First-principles data

With ωB97M-V//r2SCAN+rVV10, we obtain for dichlorobis(cyclopentadienyl)hafnium adsorbed on a full inhibitor layer of butanethiol (bound by BuSH + OH* → C4H9S* + H2O; 3.3 per nm²), less one molecule per cell, on a-HfO2 with an OH site density of 6.7 sites/nm² (1.19 nm² cell) (remark: not checked against measurements; one patch of a glass that a learned potential made) a molecular adsorption energy (negative if bound) of -0.95 eV.

Calculations on the reaction Si-O + HF → Si-F + H-O of one molecule with one Si-O bond in low-density amorphous form of SiO2 (at one 1.61 Å bond picked for a low transition state, with the attacked Si bonded to 4 O, and the leaving O to 2 Si at an angle of 125° to the bond) with PBE0-D3(BJ) on r2SCAN+rVV10 geometries (remark: the glass is a bond-switching model) yield a calculated gap of the cell at Γ (before the molecule comes) of 8.24 eV, a calculated gap of the cell at Γ (with the molecule beside it, before it reacts) of 8.22 eV and a calculated gap of the cell at Γ (in the product) of 8.24 eV.

With LAK on r2SCAN geometries, we obtain for an In atom (bonded to 5 O; 3.94 Å from the defect) at an O vacancy holding two H (charge 0; as one H on metal and a hydroxyl; the missing O was bonded to 3 In; nearest metals In at 2.0 Å, In at 2.1 Å, In at 2.3 Å, Zn at 3.0 Å and Zn at 3.2 Å) in amorphous InGaZnO4 (remark: such values missed their lab check, which had only other elements; a learned potential made the glass; it may ionize in a larger cell; includes a lasting rearrangement of the glass) a quadrupole coupling C_Q of ¹¹⁵In of 287 MHz.

Calculations on RuCl2(CO) adsorbed on Ru(0001) precovered with 5.9 N per nm² (1.02 nm² cell) with r2SCAN+rVV10//rev-vdW-DF2 (remark: the same calculation in rev-vdW-DF2 missed its lab check on clean surfaces; the layer rearranges into a higher form than its reference, and a lower one may exist; an adsorbed state may be short-lived) yield a change in adsorption energy from the clean surface (positive if weaker) of 1.12 eV.